First-principles data

formula & space group & system & method & remark & result \\
\hline
WTi2C2Si & P63mc, No. 186 & - & PW91 & - & near-Fermi-level density of states (DOS, window half-width ≈ 0.4 eV) 0.344 states/eV per atom \\
TiWHf2O8 & C2/m, No. 12 & +0.8% isotropic strain within the (010) plane & DFT (PBEsol) & doubtful & near-Fermi-level density of states (DOS, window half-width ≈ 0.4 eV) 0.518 states/eV per atom \\
Si3C2Ge & Cmc21 & - & DFT (PBEsol) & doubtful & near-Fermi-level density of states (DOS, window half-width ≈ 0.4 eV) 0.207 states/eV per atom \\
nickel cobalt sulphide & Fd-3m, No. 227 & - & LDA (VWN) & - & near-Fermi-level density of states (DOS, window half-width ≈ 0.4 eV) 0.520 states/eV per atom \\
TiSiGe & C2/m, No. 12 & -1.2% isotropic strain within the (001) plane & DFT (PBEsol) & - & near-Fermi-level density of states (DOS, window half-width ≈ 0.4 eV) 0.320 states/eV per atom; E(ε) − E(0) 3.961 meV atom⁻¹; avg. in-plane stress (+ = tension) -3.088 GPa \\
Sb4SeS & P-3m1 & on the lattice of Bi4SeS & PBE+D3 & doubtful & near-Fermi-level density of states (DOS, window half-width ≈ 0.4 eV) 0.452 states/eV per atom \\
rutile vanadium(IV) oxide & - & rutile-type starting structure & DFT (PBE) & - & near-Fermi-level density of states (DOS, window half-width ≈ 0.4 eV) 0.544 states/eV per atom; spin polarization near the Fermi level 85.15 %; max. atomic spin moment m_s 0.839 Bohr magnetons; total energy with respect to the I4/mmm structure 13.11 meV atom⁻¹ \\
Ge8Si7C & Cm, No. 8 & - & MS2 & - & near-Fermi-level density of states (DOS, window half-width ≈ 0.4 eV) 0.047 states/eV per atom \\
orthorhombic argentic fluoride & - & under uniaxial strain of -3% in the [100] direction & rVV10 & - & near-Fermi-level density of states (DOS, window half-width ≈ 0.4 eV) 0.559 states/eV per atom \\
Hf4S5SeTe2 & P3m1 & on the lattice of Mo4S5SeTe2 & rev-vdW-DF2 & doubtful & near-Fermi-level density of states (DOS, window half-width ≈ 0.4 eV) 0.545 states/eV per atom \\
Ge5C7 & P3m1 & -1% biaxial strain in the (0001) plane & GFN1-xTB (tight binding) & - & near-Fermi-level density of states (DOS, window half-width ≈ 0.4 eV) 0.180 states/eV per atom; E(ε) − E(0) 2.885 meV atom⁻¹; avg. in-plane stress (+ = tension) -4.190 GPa \\
lautite (CuAsS) & - & +2% isotropic strain within the (001) plane & r2SCAN meta-GGA & - & near-Fermi-level density of states (DOS, window half-width ≈ 0.4 eV) 0.089 states/eV per atom; E(ε) − E(0) 4.444 meV atom⁻¹; avg. in-plane stress (+ = tension) 1.873 GPa \\
Nb2Ti5N7 & C2/m, No. 12 & - & DFT (PBE) & - & near-Fermi-level density of states (DOS, window half-width ≈ 0.4 eV) 0.428 states/eV per atom \\
ZrTaNbN3 & Amm2 & - & DFT (PBEsol) & - & near-Fermi-level density of states (DOS, window half-width ≈ 0.4 eV) 0.322 states/eV per atom \\
ReMo3S6Se2 & P3m1, No. 156 & - & GFN1-xTB (tight binding) & doubtful: it relaxed to a cell whose proportions differ from the given one's by over 8% & near-Fermi-level density of states (DOS, window half-width ≈ 0.4 eV) 0.268 states/eV per atom \\
GaIn5N5Sb & P3m1, No. 156 & - & DFT (PBEsol) & - & near-Fermi-level density of states (DOS, window half-width ≈ 0.4 eV) 0.145 states/eV per atom \\